Computed values

formula	space group	method	enthalpy of formation [eV atom⁻¹]	lab value
sodalite-type Al6Sr4O12S	-	DFT-r2SCAN	-3.24	-
RaAs8	P-1	DFT-r2SCAN	-0.34	-
alpha-SrSiO3	C2/c	PBE0	-3.15	formation enthalpy -1601 kJ/mol (298 K)
MgHg2Se3	Cc	r2SCANh	-0.69	-
Zn5AuPt6	Immm	DFT-r2SCAN	-0.52	-
KI3	Pnma	DFT-r2SCAN	-0.87	KI3 (phase not stated): formation enthalpy -320.5 kJ/mol, or -0.8304 eV/atom (298 K)
Er2Cu2In	P4/mbm	DFT-r2SCAN	-0.46	-
Cu2LiPS4	I-42m	DFT-HSE06	-0.63	-